crystal & case & theory & remark & result \\
\hline
planar-constrained hexagonal h-AlN with 12.5% of the cations replaced by B and 12.5% by Y & unstressed, disorder represented by a single Al$_{36}$B$_{6}$Y$_{6}$N$_{48}$ quasirandom cell & LDA & the same calculation in HSE06 missed its lab check & calculated electronic band gap (counting any defect levels) 2.4 eV \\
wurtzite GaN with Ca on 25% of the cation sites and Ti on 25% of the cation sites & stress-free, one quasi-random Ga24Ca12Ti12N48 cell & HSE06 & this method missed its lab check & calculated electronic band gap (counting any defect levels) 2.8 eV \\
Ruddlesden-Popper Sr$_{2}$TiO$_{4}$ in which La occupies 1 of the Sr sites and Al occupies 1 of the Ti sites in each 4-formula-unit cell & lowest-energy config. found, stress = 0, s.g. Pmm2 & DD-PBE0 on r²SCAN+rVV10 geometries & not checked against measurements & calculated electronic band gap 3.7 eV \\
tetragonal (P42/nmc) phase of Hf$_{0.5}$Zr$_{0.5}$O$_{2}$ doped with In on 12.5% of cation sites, with 3.12% of the O sites vacant for charge compensation & unstressed, disorder represented by a single Hf$_{14}$Zr$_{14}$In$_{4}$O$_{62}$ quasirandom cell & HSE06 & not checked against measurements; the tetragonal cell is distorted, and is tetragonal only on average & calculated electronic band gap (counting any defect levels) 4.9 eV \\
wurtzite ZnO:Y with 8.33% cation-site substitution and 4.17% of cation sites vacant for charge compensation & unstressed, disorder represented by a single Zn$_{42}$Y$_{4}$O$_{48}$ quasirandom cell & HSE06 & this method missed its lab check & calculated electronic band gap (counting any defect levels) 2.6 eV \\
the 180° domain wall on (100) in polar orthorhombic (Pca21) ZrO2 & with the tetragonal pattern reversed and the polar layers in register, at +2% biaxial strain across the polar axis & r²SCAN+rVV10 & not checked against measurements & calculated electronic band gap (of a single domain, on the supercell's k-mesh) 4.4 eV; calculated electronic band gap (with the walls, on the supercell's k-mesh) 4.0 eV; ΔE$_{VBM}$ relative to a single domain 0.25 eV; conduction band edge energy referenced to the single-domain conduction band edge -0.12 eV \\
Si-substituted HfO$_{2}$ (monoclinic, P21/c) with a Si cation fraction of 12.5% & unstressed, disorder represented by a single Hf$_{28}$Si$_{4}$O$_{64}$ quasirandom cell & r²SCAN & not checked against measurements; the monoclinic phase is strongly distorted & calculated electronic band gap (counting any defect levels) 4.7 eV \\
wurtzite-structure GaN with 8.33% of its cation sites occupied by Sc & (0001) film, ε$_{xx}$ = ε$_{yy}$ = 0%, single SQS cell (Ga$_{44}$Sc$_{4}$N$_{48}$) & HSE06 on r²SCAN+rVV10 geometries & this method missed its lab check & calculated electronic band gap (counting any defect levels) 3.4 eV \\